Computed values

With HSE06 + transition-state theory with r2SCAN prefactors, we obtain for an O vacancy holding two H in amorphous In-Ga-Zn oxide (In:Ga:Zn = 3:2:1) (mean over sites) (remark: a learned potential made the glass; not checked against measurements; in r2SCAN it would probably ionise first at some sites) a log10 k, k in s⁻¹, for the lowest-barrier conversion of two H on metals into one H on metal and one hydroxyl, charge state 0, 100 °C of -2.4, a log10 k, k in s⁻¹, for the lowest-barrier conversion of two H on metals into one H on metal and one hydroxyl, charge state 0, 250 °C of 2.0 and a log10 k, k in s⁻¹, for the lowest-barrier conversion of two H on metals into one H on metal and one hydroxyl, charge state 0, 400 °C of 4.4.

With RPBE//rev-vdW-DF2, we obtain for SiH2I2 adsorbed on Co/Si-terminated CoSi(100) precovered with 1.9 (EtCp) per nm² (1.56 nm² cell) (remark: the same calculation in rev-vdW-DF2 missed its lab check on clean surfaces; it may split as it lands) a ΔE_ads (negative for stable adsorption) of -0.93 eV.